Simulation summary

## C3H20N4Se10 in Fmm2
rVV10 results
remark: doubtful
hole mass (harmonic mean over directions): 2.604 m_e

## Pb$_2$ZrO$_2$Se$_2$ in I4/mmm
DFT (LDA) results
hole mass (harmonic mean over directions): 0.259 m_e
shear modulus (Hill average): 50.51 GPa
Young's modulus (Hill average): 129.6 GPa
elastic constant C11: 228.7 GPa
elastic constant C12: 98.28 GPa

## BeSc$_2$SiN$_4$ in I-42m
DFT (r2SCAN) results
hole mass (harmonic mean over directions): 1.826 m_e
shear modulus (Hill average): 50.58 GPa
Young's modulus (Hill average): 137.8 GPa
elastic constant C11: 209.5 GPa
elastic constant C12: 142.7 GPa

## MgK$_2$SnS$_4$ in P-42m, in the MgAg$_2$SnS$_4$ lattice
OFR2 results
hole mass (harmonic mean over directions): 2.032 m_e

## BiOI, sheet, under an in-plane biaxial strain of +0.75%
DFT-PBEsol results
hole mass (harmonic mean over directions): 0.487 m_e
energy relative to the unstrained cell: 1.004 meV/atom
mean in-plane stress, positive in tension: 0.882 N/m

## MgPb4SSe4 in I4/m
DFT (r2SCAN) results
hole mass (harmonic mean over directions): 0.225 m_e

## AgGa$_4$AlSe$_8$ in P-42m
MS2 results
hole mass (harmonic mean over directions): 0.934 m_e

## RbBrF2 in R-3m, on the lattice of CsBrF2
vdW-DF-cx results
remark: doubtful
hole mass (harmonic mean over directions): 4.180 m_e